Calculations on LiGaSi2Se6 in Cc with HSEsol yield a volume of 25.1 Å³ per atom.
Calculations on the (001) surface of Ta2NbAu2 in I4/mmm with DFT-r2SCAN yield a work function of 4.80 eV.
With DD-r2SCANH with spin-orbit coupling, we obtain for tetragonal ZnCdGe2P4 in I-4 a calculated band gap of 1.83 eV.
Calculations on orthorhombic MnBaO2I in Cmcm with r2SCAN+U yield a density of 4.81 g/cm³ and an energy above competing phases of -16 meV/atom.
Calculations on monoclinic Ir4Si5 in P21/m with DFT-r2SCAN yield a root-mean-square Fermi velocity of 7.10 10⁵ m/s, a plasma frequency along a of 2.70 eV, a plasma frequency along b of 5.06 eV and a plasma frequency along c of 2.10 eV.
With DFT (LDA), we obtain for tetragonal Ga7Cu2Rh in P4/mnc (compare: mixture) a volume in LDA of 14.69 Å³ per atom and a formation energy in LDA of -0.240 eV per atom.
With DFT-HSE06, we obtain for rhombohedral AgTbO2 in R-3m (remark: 4f levels left out) a calculated band gap of 3.77 eV.
Calculations on orthorhombic BaBS3 in Pnnm with DFT-HSE06 yield a calculated band gap of 3.48 eV.
Calculations on elpasolite TmLiCs2Cl6 with DFT-r2SCAN yield a least Grüneisen parameter of a zone-centre line above 50 cm⁻¹ of 0.84, a highest zone-centre line's Grüneisen parameter of 0.97, a highest zone-centre line's slope with pressure of 11.74 cm⁻¹ per GPa, a highest vibration at Γ, without the longitudinal shift of 286 cm⁻¹, a slope with pressure of the highest Raman-active line of 11.74 cm⁻¹ per GPa and a bulk modulus under hydrostatic pressure of 24 GPa.
With r2SCAN+U+V (U and V by linear response), we obtain for tetragonal FeCa2O3Cl in P4/nmm (element: Fe) a largest moment of an atom by r2SCAN+U+V of 3.81 μB.
Calculations on trigonal zirconium diselenide in P-3m1 with r2SCAN+rVV10 yield a lattice thermal conductivity along a at 300 K by the Boltzmann equation in r2SCAN of 10.99 W/(m K), a lattice thermal conductivity along b at 300 K by the Boltzmann equation in r2SCAN of 10.99 W/(m K), a lattice thermal conductivity along c at 300 K by the Boltzmann equation in r2SCAN of 2.21 W/(m K), a free path beyond which half of the heat is carried at 300 K by the Boltzmann equation in r2SCAN of 52.7 nm, a mean lattice thermal conductivity with one isotope of each element at 300 K by the Boltzmann equation in r2SCAN of 8.20 W/(m K) and a share of the heat-carrying phonons' scattering that is by four-phonon collisions at 300 K by the Boltzmann equation in r2SCAN of 6.6 %.
Calculations on trigonal InVNbC in P-3m1 (wavelength: 633, thickness: 10) with DFT-PBEsol yield a least plasma energy over polarisations of 2.24 eV, a ratio of the second-greatest to the greatest of the three principal plasma energies of 1, a reflectance at 633 nm of 49 %, a plasmonic quality −ε1/ε2 at 633 nm of 0.00, a lightness L* of 76 and a redness a* of -2.
With DFT-r2SCAN, we obtain for KLiP2O6 in C2/c a calculated band gap of 6.17 eV.
Calculations on a perovskite-type Rh3PrB(221) slab with DFT-r2SCAN yield a work function of 3.77 eV.
With DFT-r2SCAN, we obtain for rhombohedral Rh3HoSi7 in R-3c a ratio of the second-greatest to the greatest of the three principal plasma energies of 1, a share of sunlight that a flat surface absorbs of 50 %, a transmittance of daylight through a film 10 nm thick of 21 %, a plasmonic quality −ε1/ε2 at 633 nm of 0.00, a reflectance at 633 nm of 47 % and a contrast of the reflectance between polarisations at 633 nm of 2 points.
Calculations on a tetragonal ScNdSi(001) slab in I4/mmm with r2SCAN+rVV10 yield a work function of 2.61 eV.
Calculations on a tetragonal BeSiSb2(100) slab in I-42d with DFT-r2SCAN yield a surface energy of 0.82 J/m².
With DFT-r2SCAN, we obtain for a tetragonal Al2Ni(103) slab in I4/mmm (NM calculation) a work function of 4.32 eV.
Calculations on orthorhombic La4GeTe3 in Cmmm with DFT-r2SCAN yield a formation energy of -1.70 eV per atom.
Calculations on monoclinic Zn2Cd2SeS3 in C2 with phonons at Γ and the response to a field (r2SCAN+rVV10) yield a static permittivity, as AMSET was given it of 9.1 and a polar phonon's effective energy of 35 meV.
With r2SCAN+U, we obtain for orthorhombic Co2Ge3O8 in Pmn21 (remark: the magnetic order is undecided) a net magnetic moment of 0.00 μB per atom.
With r2SCAN+rVV10, we obtain for MgAl2S4 in Pnma a lattice thermal conductivity in its best direction at 300 K by the Boltzmann equation in r2SCAN of 7.94 W/(m K).
With DFT-r2SCAN, we obtain for V2B3 in Cmcm (spin-orbit: if heavy) a resistivity at 300 K of a square wire 8 nm wide in r2SCAN, with any correction for spin-orbit coupling of 20.4 μΩ cm.
With DFT-r2SCAN, we obtain for hexagonal Ti6Si2B in P-62m a resistivity at 300 K of 27.9 μΩ cm.